| formula | case | theory | remark | result |
|---|---|---|---|---|
| Si vacancy with added H near the interface of SiO2 on Si(001) (model 3) | at a depth of 3.4 Å in the Si from interface 1 | TASK | one site in one model; one charge is only metastable; includes a wider rearrangement of the stack; the same calculation in HSE06 missed its lab check | -1/-2 trap level above the silicon valence band edge 1.47 eV |
| nitrogen vacancy near the Si4O5N2/Si(001) interface | d = 0.1 Å from interface 2 into a-Si4O5N2, local coordination 3 × Si | r2SCAN meta-GGA | one site in one model; the defect moves or rebonds away from this site; includes a wider rearrangement of the stack; the same calculation in HSE06 missed its lab check | +1/-1 trap level above the silicon valence band edge 0.62 eV |
| O vacancy near the interface of a Hf0.5Zr0.5O2 and SiO2 bilayer on Si(001), Hf0.5Zr0.5O2 outermost | 2.8 Å into the amorphous Hf0.5Zr0.5O2 from interface 3, the second interface of SiO2 with Hf0.5Zr0.5O2, at a site bonded to 1 Hf + 3 Zr | r2SCAN meta-GGA | one site in one model; a metastable level in HSE06; the same calculation in HSE06 missed its lab check | +1/0 trap level above the silicon valence band edge 0.09 eV |
| an O vacancy near the interface of HfO2 on Si(001) | 4.2 Å into the amorphous HfO2 from interface 2, the lower (001) face of Si against HfO2, at a site bonded to 3 Hf | TASK | one site in one model; a metastable level in HSE06; the same calculation in HSE06 missed its lab check | +1/0 trap level above the silicon valence band edge 0.86 eV |
| O vacancy near the interface of a HfO2 and SiO2 bilayer on Si(001), HfO2 outermost | Hf-coordinated site (CN = 3) in a-HfO2, d = 4.5 Å from interface 2, the first SiO2/HfO2 junction | TASK | one site in one model; one charge is only metastable; the glass itself may hold the carrier; not converged with the cell's size; a lower structure may be missing; the same calculation in HSE06 missed its lab check | +2/0 trap level above the silicon valence band edge 1.10 eV |
| Si monovacancy near the interface between Si3N4 and Si(001) | 5.5 Å from interface 2 into the Si, bonded to 4 Si atoms | HSE06 hybrid DFT | one site in one model; this method missed its lab check | 0/-1 trap level above the silicon valence band edge 1.07 eV; energy from the 0/-1 defect level up to the conduction band minimum of silicon 0.06 eV; defect level (0/-1) above EV of a-Si3N4 2.47 eV; thermodynamic transition level (0/-1), energy below the conduction band minimum of amorphous Si3N4 1.98 eV |
| Si dangling bond (backed by two Si and one O) with P in place of the Si near the interface of Al2O3 on Si(001) | 0.6 Å deep in Si, interface 1, top Al2O3/Si(001) interface | HSE06 hybrid DFT | one site in one model; one charge is only metastable; this method missed its lab check | +1/0 trap level above the silicon valence band edge -0.27 eV |
| nitrogen vacancy near the Si2N2O/Si(001) interface | d = 3.2 Å from interface 2 into a-Si2N2O, local coordination 3 × Si | r2SCAN meta-GGA | one site in one model; the same calculation in HSE06 missed its lab check | +1/-1 trap level above the silicon valence band edge 0.70 eV |